ωB97X-D3(BJ) gives gaseous TiCl3(hfac) (name: trichloro(hexafluoroacetylacetonato)titanium) a narrowest Cl–Ti–O angle of 86 °, a maximum Cl-Ti-O angle of 170 ° and an O-Ti-O bond angle of 80 °.